Ca₂Ag₃GaGe₄ (space group P-4m2)
functional: DFT-r2SCAN
mean atoms-in-molecules (AIM) charge on Ca: 1.44 e
mean atoms-in-molecules (AIM) charge on Ag: -0.45 e
mean atoms-in-molecules (AIM) charge on Ga: 0.20 e
mean atoms-in-molecules (AIM) charge on Ge: -0.43 e

KInW₂O₈ (space group P-3m1)
functional: DFT-HSE06
calculated direct gap E_g^dir: 6.33 eV
calculated E_gap with SO coupling: 6.26 eV
calculated smallest direct gap including spin–orbit coupling (SOC): 6.31 eV

Sc₄PdAl (space group F-43m)
functional: DFT-r2SCAN
volume per atom: 21.2 A^3/atom

La₂Ir₂Sn (space group Immm)
functional: DFT-r2SCAN
reflectivity for light of wavelength 450 nm: 46 %
reflectivity for light of wavelength 550 nm: 45 %
reflectivity for light of wavelength 633 nm: 48 %
reflectivity for light of wavelength 650 nm: 51 %

CuZnF₅ (space group C2/c)
functional: DFT-r2SCAN
mean Bader atomic volume of copper: 7.0 Å3
mean Bader atomic volume of zinc: 8.6 Å3
mean Bader atomic volume of fluorine: 13.3 Å3

Mn₃FeNb₈O₂₄ (space group P2)
functional: r2SCAN+U
energy above the ground-state hull: 1 meV atom⁻¹
calculated density: 5.30 g/cm^3

Ba₂Pt₃Sn₄Ge (space group P-4m2)
functional: DFT-r2SCAN
Ge quadrupolar coupling constant C_Q (absolute value): 70.8 MHz
highest zero-field quadrupole resonance frequency of the Ge nuclei: 11.8 MHz

CrNiSi (space group P-62m)
functional: DFT-r2SCAN
3d-projected local density of states at the Fermi level per eV per chromium atom: 0.62
3d-projected local density of states at the Fermi level per eV per nickel atom: 0.25
3p-projected local density of states at the Fermi level per eV per silicon atom: 0.17

Rb₂KTlCl₆ (space group P2₁/c)
functional: DFT-r2SCAN
r2SCAN E_g w/o SOC: 3.08 eV

Mn₃Pd₅ (space group Cmmm)
functional: DFT-r2SCAN
electronic DOS at the Fermi energy: 0.29 per eV per atom

A-site-ordered perovskite SrCu₃Ru₄O₁₂
functional: DFT-r2SCAN
mean Bader atomic volume of strontium: 13.8 Å3
mean Bader atomic volume of copper: 9.3 Å3
mean Bader atomic volume of ruthenium: 10.6 Å3
mean Bader atomic volume of oxygen: 10.2 Å3

ordered LaZn₂In₁.₅Al₀.₅ (space group P-4m2)
functional: DFT-r2SCAN
electronic DOS at the Fermi energy: 0.31 per eV per atom